Simulation summary

With r2SCAN, we obtain for interstitial O in amorphous In-Ga-Zn oxide (In:Ga:Zn = 5:1:6) (at a site where it rests at charge 0 as a peroxide ion, with O bonded to Zn at 1.97 Å, Zn at 1.99 Å, and O bonded to In at 2.15 Å, In at 2.24 Å) (remark: a learned potential made the glass; not checked against measurements, and a related check on crystals missed; a single hole may be bound too weakly; one site in one model) a (0/−1) CTL below the CBM of 0.03 eV, a (−1/−2) CTL below the CBM of 0.55 eV, a (0/−1) CTL above the VBM of 1.08 eV and a (−1/−2) CTL above the VBM of 0.56 eV.
Calculations on H_i in amorphous InGaZnO4 generated with a cooling rate of 3 K/ps (simulation cell of 168 atoms, sample ID 8) with HSE06 (relaxed in HSE06) (remark: a learned potential made the glass; not checked against measurements; the RPA puts such levels lower in energy) yield a charge transition level ε(+1/-1) below the CBM using the lowest-energy site of each charge state (-1 state restricted to the hydride) of -0.77 eV and a +1/-1 transition level depth below the conduction band edge, from the global-minimum site of each charge state of -0.74 eV.
Calculations on interstitial O in amorphous In-Ga-Zn oxide (In:Ga:Zn = 1:3:2) (at a site where it rests at charge 0 as a peroxide ion, with O bonded to Zn at 1.98 Å, Zn at 2.07 Å, and O bonded to Ga at 1.85 Å, Ga at 2.13 Å) with r2SCAN (remark: a learned potential made the glass; not checked against measurements, and a related check on crystals missed; a single hole may be bound too weakly; one site in one model; includes a lasting rearrangement of the glass) yield a (0/−1) CTL below the CBM of 1.04 eV, a (−1/−2) CTL below the CBM of 0.90 eV, a (0/−1) CTL above the VBM of 0.73 eV and a (−1/−2) CTL above the VBM of 0.88 eV.
Calculations on vacant O site in amorphous In–Ga oxide (In:Ga = 2:1) (simulation cell of 180 atoms, sample ID 7) with DD-PBE0 (remark: a learned potential made the glass; not checked against measurements) yield a +2/0 transition level depth below the conduction band edge, from the global-minimum site of each charge state of -0.25 eV.
With HSE06 (relaxed in HSE06), we obtain for interstitial molecular O2 in amorphous In-Ga-Zn-O with In:Ga:Zn of 10:1:1 (at the edge of a void, settling at charge 0 as a triplet O2 molecule attached by a 2.49 Å O–Zn bond, the remaining O having zero metal coordination) (remark: a learned potential made the glass; not checked against measurements, and a related check on crystals missed; one site in one model; includes a lasting rearrangement of the glass) a (0/−2) CTL below the CBM of 0.56 eV, a (0/−1) CTL below the CBM of 0.22 eV and a (−1/−2) CTL below the CBM of 0.90 eV.
Calculations on interstitial O in amorphous In-Ga-Zn oxide (In:Ga:Zn = 2:1:3) (at a site where it rests at charge 0 as a peroxide ion, with O bonded to Zn at 1.95 Å, Zn at 2.13 Å, In at 2.24 Å, and O bonded to Zn at 2.02 Å, Ga at 2.16 Å, Zn at 2.47 Å) with HSE06 (relaxed in HSE06) (remark: a learned potential made the glass; not checked against measurements, and a related check on crystals missed; one site in one model; a lower form of another sort isn't counted) yield a (0/−1) CTL below the CBM of -0.03 eV and a (0/−1) CTL above the VBM of 2.27 eV.
Calculations on fluorine incorporated in place of oxygen in an amorphous In-Zn-O network (In-to-Zn ratio of 2 to 1) (at the position of a host O atom formerly bound to In (2.05 Å), In (2.11 Å) and In (2.13 Å)) with HISS (remark: a learned potential made the glass; not checked against measurements; one site in one model) yield a (+1/−1) CTL below the CBM of -0.27 eV.
With HSE06, we obtain for N on O's site in amorphous Ga-Zn oxide (Ga:Zn = 5:1) (at an O site originally bonded to Ga at 1.90 Å, Ga at 1.92 Å, Zn at 2.01 Å, Zn at 2.12 Å) (remark: a learned potential made the glass; not checked against measurements, and a related check on crystals missed; a single hole may be bound too weakly; one site in one model) a (+1/0) CTL below the CBM of 1.34 eV, a (0/−1) CTL below the CBM of 1.76 eV, a (+1/0) CTL above the VBM of 2.04 eV and a (0/−1) CTL above the VBM of 1.62 eV.